DFT-HSE06 gives barium zirconium titanium selenide (Ba2ZrTiSe6) (Fm-3m) a calculated bandgap energy of 0.28 eV.

DFT-HSE06 predicts that LuInGa intermetallic (P-6m2) has a calculated bandgap energy of 0.00 eV.

DFT (LDA) predicts that N2SiZn (R3m) ((10-10) biaxial strain, ε∥ = -1.5%, ε⊥ = 0) has a calculated bandgap energy of 0.96 eV.

rVV10 predicts that S3SeTe4Zr4 (P3m1) has a calculated bandgap energy of 0.00 eV.

DFT-HSE06 gives AsP2Ta3 (P-6m2) a calculated bandgap energy of 0.00 eV.

vdW-DF-C09 predicts that WNi4 intermetallic (I4/m) has a calculated bandgap energy of 0.00 eV.

MN12-SX gives C2HfSi (P3m1) (-0.5% uniaxial deformation along [0001]) a calculated bandgap energy of 2.11 eV.

HISS predicts that FePtNi4 (P2/m) has a calculated bandgap energy of 0.00 eV.

DFT (LDA) gives magnesium cadmium oxide (Mg2CdO3) (Immm) a calculated bandgap energy of 1.70 eV.

rSCAN gives cesium rubidium lithium arsenide (CsRbLi4As2) (Pmm2) a calculated bandgap energy of 0.97 eV.

HISS predicts that LuCoSi (P4/nmm) has a calculated bandgap energy of 0.00 eV.

DFT-r2SCAN gives AsB4N3 (P3m1) ((0001) biaxial strain, ε = -1.2%) a calculated bandgap energy of 0.00 eV.

DFT-PBEsol gives Cs2KMoBr6 (Fm-3m) (on the lattice of Cs2KMoCl6) a calculated bandgap energy of 1.03 eV.

DFT-HSE06 predicts that Ta10CoRh (I4/mmm) has a calculated bandgap energy of 0.00 eV.

DFT-HSE06 gives ZnInGe3 (Cm) a calculated bandgap energy of 0.00 eV.

DFT-PBEsol predicts that Fr6Se2IBr (P-6m2) has a calculated bandgap energy of 1.41 eV.

DFT-HSE06 gives NiBi2 intermetallic (C2/m) a calculated bandgap energy of 0.00 eV.

DFT-HSE06 predicts that Fe2MnMo3Nb3W3 (Imm2) has a calculated bandgap energy of 0.00 eV.

DFT-HSE06 gives As4Ga2In3Sb (R3m) ((0001) biaxial strain, ε = -1%) a calculated bandgap energy of 0.00 eV.

HSEsol+SOC predicts that Sc3N2 (P-3m1) has a calculated bandgap energy of 0.00 eV.

DD-r2SCANH predicts that Sc3In3Ga2N8 (P2/m) (+1.2% biaxial strain in the (010) plane) has a calculated bandgap energy of 2.32 eV.

DFT-r2SCAN predicts that SnGe5C2 (R3m) (+1.5% biaxial strain in the (0001) plane) has a calculated bandgap energy of 0.00 eV.

HSEsol predicts that MgZrIrIn intermetallic (F-43m) has a calculated bandgap energy of 1.10 eV.

r2SCAN+D3(BJ) gives AsSeCl (P3m1) a calculated bandgap energy of 1.32 eV.